Pca2_1 HfO2:(Al,Sc) with 3.12% Al and 3.12% Sc on the cation sublattice and 1.56% charge-compensating V_O on the O sublattice, zero stress, single Hf30AlScO63 SQS, single domain, axis 1 ∥ long axis, axis 3 ∥ P (fluorite reference) | LDA (remark: not checked against measurements) | elastic constant C11: 396 GPa | elastic constant C22: 399 GPa | elastic constant C33: 377 GPa | elastic constant C23: 134 GPa | elastic constant C13: 125 GPa | elastic constant C12: 161 GPa
product complex of the gas-phase protolysis Ru(Me-amd)2(CO)2 + HCl → Ru(Me-amd)Cl(CO)2 + HMe-amd, singlet; HMe-amd: N,N'-dimethylacetamidine, Me-amd: N,N'-dimethylacetamidinate | ωB97X-D3(BJ) | Ru-N distance (bond that the reaction breaks): 2.17 Å | Ru-N Mayer bond order (bond that the reaction breaks): 0.38 | H-Cl distance (bond that the reaction breaks): 2.10 Å | H-Cl Mayer bond order (bond that the reaction breaks): 0.18 | Ru-Cl distance (bond that the reaction forms): 2.42 Å | Ru-Cl Mayer bond order (bond that the reaction forms): 0.75